Computed values

| Formula | Symmetry | Functional | Volume per atom [A^3/atom] |
|---|---|---|---|
| Fe₃Ir₁₃ | Amm2, no. 38 | DFT (r2SCAN) | 13.9 |